{"formula": "GaAs", "sg": "F-43m, No. 216", "case": "C substituting for Ga at the As-core vacancy-type Frank partial dislocation, Burgers vector 1/3⟨111⟩, line along ⟨110⟩, fault plane (111), lowest core structure found, one defect per 16.0 Å of line", "xc": "DFT (r2SCAN)", "remark": "not checked against measurements", "(+1/0) transition level above the bulk valence band maximum for the defect at the dislocation core [eV]": 0.24, "(0/-1) transition level above the bulk valence band maximum for the defect at the dislocation core [eV]": 0.79, "(+1/0) transition level above the bulk valence band maximum for the defect in bulk material [eV]": 0.85}
{"formula": "GaP", "sg": "F-43m, No. 216", "case": "Cu substituting for Ga at the Ga-core Lomer edge dislocation, Burgers vector 1/2⟨110⟩, line along ⟨110⟩, glide plane (001), core structure: 5/7 ring, one defect per 15.4 Å of line", "xc": "DFT (r2SCAN)", "remark": "not checked against measurements; the crystal between the cell's cores is strongly sheared", "(+1/0) transition level above the bulk valence band maximum for the defect in bulk material [eV]": 0.02, "(0/-1) transition level above the bulk valence band maximum for the defect in bulk material [eV]": 0.19, "(-1/-2) transition level above the bulk valence band maximum for the defect in bulk material [eV]": 0.63}